DFT results

DFT (r2SCAN) run on ScGa2/CdTe(001) finished: energy per unit interface area = 0.32 J m-2
r2SCAN+rVV10 run on SnSb2Te4(0001) deposited on Li2Se(111) finished: separation work = 0.31 J m-2, closest atomic contact across the interface = 3.48 angstrom, interface dipole potential = 0.36 eV
dielectric-dependent PBE0 run on film of a-Hf0.8B0.2O1.38N0.35 on GaN (remark: a learned potential made the glass) finished: theoretical insulator band gap = 4.987 eV
r2SCAN+rVV10 run on TaNi2(001) deposited on InGaSb2(001) [zincblende (100)] (remark: this method failed a lab check: work of separation) finished: separation work = 2.73 J m-2